Calculated properties

r²SCAN run on amorphous InGaZnO4 of low density (5.24 g/cm³), O atom (bonded to 3 In and 1 Ga; 3.41 Å from the defect) at an O vacancy holding one H (charge -1; as H on metal; the missing O was bonded to 2 In and 1 Ga; nearest metals In at 1.6 Å, In at 2.0 Å, In at 2.9 Å, In at 3.5 Å and Ga at 3.5 Å) (remark: not checked against measurements; a learned potential made the glass; metals trap two of the electrons, and in HSE06 such forms are almost never as stable as charge +1; without the cell's charged background, about 0.2 eV higher per unit of positive charge; with the core hole its sign may differ) finished: initial-state O 1s core-level binding energy shift relative to the O average in the defect-free film = 0.49 eV, initial-state O 1s core-level shift (CLS) from the same atom's binding energy in the pristine structure = 0.08 eV